HSE predicts that a Cd–S defect pair (Cd_Ga–S_N) in wurtzite gallium nitride [No. 186] (charge +1, spin 1/2, about C1 symmetry, nucleus: Cd with 3 N at 2.10 to 2.21 Å and 1 S at 2.40 Å, part of the defect, 2.21 Å from the atom with the most spin) (remark: the isotropic part lacks core polarization) has a smallest-magnitude eigenvalue of the ¹¹¹Cd hyperfine tensor A of 352 MHz, a cadmium-111 principal hyperfine constant of middle magnitude of 482 MHz and a largest-magnitude principal value of the ¹¹¹Cd hyperfine tensor of 503 MHz.